Simulation summary

Crystal	Symmetry	Theory	Remark	Top optical phonon [cm-1]
K$_{2}$PdHg$_{2}$Cl$_{8}$	C2/m, No. 12	rVV10	without LO-TO splitting	321
Cu$_{2}$HgSiS$_{3}$Se	Cm, No. 8	DFT-PBEsol	without LO-TO splitting	487
HfZrPt$_{2}$Pd$_{4}$	P4/mmm, No. 123	MACE-MPA-0 (machine-learned potential)	without LO-TO splitting	199
MoGeO$_{4}$	P$\bar{4}$2$_{1}$m, No. 113	MACE-MPA-0 (machine-learned potential)	without LO-TO splitting	645
Zr$_{2}$N$_{2}$Te	Immm, No. 71	PET-OMat-S (machine-learned potential)	without LO-TO splitting	593
TiNi2Al5	P2/m	EAM (force field)	without LO-TO splitting	343
Ir$_{2}$B$_{3}$	P6$_{3}$/mmc, No. 194	HSE03	without LO-TO splitting	684
Nb$_{4}$Li$_{3}$	P6/mmm, No. 191	PET-OMat-S (machine-learned potential)	without LO-TO splitting	570